Formula	Symmetry	Case	Functional	Remark	d_NN(W–N) [Å]	Spring constant for stretching between tungsten and the closest nitrogen atom [eV/Å²]	d(W–N) for the 2nd–4th nearest N atoms [Å]	Radial force constant k_r between W and each of the 2nd to 4th closest neighbouring N atoms [eV/Å²]
wurtzite InN	P6_3mc, hexagonal	W at the In position, charge +3	DFT-HSE06	from a small supercell, whose images affect the defect strongly	1.88	21.3	1.90	19.7